Computed values

compound, symmetry, system, method, remark, isotropic hyperfine constant a(²⁹Si) [MHz], A_dip(²⁹Si) (A∥ = A_iso + 2A_dip) [MHz]
diamond cubic Si, Fd-3m, "Pd on Si's site, charge -1, spin 1/2, about C1 symmetry, nucleus: Si with 3 Si at 2.34 to 2.38 Å and 1 Pd at 2.36 Å, 2.36 Å from the atom with the most spin", HSE06, "not the lowest state that a search found; the ground state is unsure; rough, as it's sensitive to the k-mesh; the isotropic part lacks core polarization", -130, -17.0